First-principles data

We ran DFT-HSE06 on the (110) surface of Ba-Sr-Zn compound BaSr2Zn (P4/mmm) (d_slab = 11.2 Å) (remark: doubtful: it includes the strain energy of another functional's geometry) and found that its surface energy is 0.36 J/m2.
When the (100) surface of Zr2AlSi2 (Immm) (7.7 Å film) is calculated with r2SCAN+SOC (remark: doubtful: it includes the strain energy of another functional's geometry), the surface energy is 1.84 J/m2.
When the (11-20) surface of Ba-Sr-Pt compound BaSrPt (P3m1) (d_slab = 4.4 Å) is calculated with r2SCAN+D3(BJ), the surface energy is 0.61 J/m2.
We ran MACE-MPA-0 (machine-learned potential) on the (100) surface of NpNi2Ge2 (neptunium nickel germanide) (I4/mmm) (d_slab = 4.0 Å) (remark: not the ground state) and found that its surface energy is 1.33 J/m2.
We ran DFT-PBEsol on the (010) surface of Sr-Au-In compound Sr2AuIn3 (Cm) (d_slab = 9.7 Å) and found that its surface energy is 0.79 J/m2.
We ran MACE-MPA-0 (machine-learned potential) on the (010) surface of CoCrP2 (cobalt chromium phosphide) (Pmc21) (d_slab = 11.5 Å) and found that its surface energy is 2.16 J/m2.
When the (110) surface of Sc4TiN5 (I4/mmm) (4.4 Å film) is calculated with optB88-vdW (remark: doubtful: it includes the strain energy of another functional's geometry), the surface energy is 1.51 J/m2.
We ran DFT-PBEsol on the (11-20) surface of Nb4B2SnS (P-6m2) (8.2 Å film) and found that its surface energy is 2.70 J/m2.
When the (11-20) surface of MgCd2Zn2Se5 (R3m) (8.3 Å film) is calculated with BLYP (remark: doubtful: it includes the strain energy of another functional's geometry), the surface energy is 0.24 J/m2.
When the (110) surface of Mn2CoZn (P4mm) (6.0 Å film) is calculated with MACE-MPA-0 (machine-learned potential), the surface energy is 1.78 J/m2.
When Zn2Ge3O8(100) (C2/m) (d_slab = 4.8 Å) is calculated with rigid-ion Morse (force field), the surface energy is 0.87 J/m2.
We ran DFT-r2SCAN on the (010) surface of PtSeTe (P21/m) (3.9 Å film) (remark: doubtful: it includes the strain energy of another functional's geometry) and found that its surface energy is 0.64 J/m2.